DFT results

- V9Te7Se in P1, no. 1: LDA (remark: doubtful: it includes the strain energy of another functional's geometry) formation energy -0.4 eV/atom
- ZrMnZnCu3 in R3m, no. 160: HSE06 (remark: doubtful: it includes the strain energy of another functional's geometry) formation energy -0.1 eV/atom
- Cu2Mo2O7 in P-1: r2SCAN+rVV10 (remark: doubtful: it includes the strain energy of another functional's geometry) formation energy -1.7 eV/atom
- CsRb3Ca2H8 in Amm2: HSE06 formation energy -0.4 eV/atom